{"formula": "CaMnFeNbN4", "sg": "P-42_1m", "xc": "DFT-r2SCAN", "K0 [GPa]": 129}
{"formula": "ThFe2GeC", "sg": "Cmcm", "case": "double counting: fixed, bands: pbesol, kelvin: 600", "xc": "PBEsol+DMFT at 600 K with a fixed double counting, paramagnetic", "DMFT bandgap Eg in the PM phase [eV]": 0.0, "mass renormalisation factor within DMFT": 1.40, "Sommerfeld constant per formula unit calculated within DMFT [mJ/(mol K²)]": 12.1, "largest screened local moment along one axis from paramagnetic DMFT [μB]": 0.30, "highest DMFT-calculated instantaneous local moment along the quantization axis [μB]": 1.80}
{"formula": "Cs3SiH3I2", "sg": "P3m1", "xc": "diffusion Monte Carlo on cohesion (with LDA's fixed nodes)", "diffusion Monte Carlo cohesive energy [eV per atom]": 2.80}
{"formula": "Mg6Sn5P12", "sg": "I-43m", "xc": "DFT-r2SCAN", "cell volume per atom [Å3/atom]": 27.3}